Calculated properties

DFT (r2SCAN) run on amorphous InGaZnO4, O atom (bonded to 3 Ga; 3.76 Å from the defect) at interstitial H (charge +1; as a hydroxyl; nearest metals Ga at 2.5 Å, In at 2.6 Å, In at 2.7 Å, In at 2.9 Å and Ga at 2.9 Å) (remark: not checked against measurements; a learned potential made the glass; includes a lasting rearrangement of the glass; without the cell's charged background, about 0.2 eV higher per unit of positive charge; with the core hole its sign may differ) finished: initial-state O 1s core-level binding energy shift relative to the O average in the defect-free film = 0.23 eV, initial-state O 1s core-level binding energy shift relative to the same atom in the defect-free structure = 0.19 eV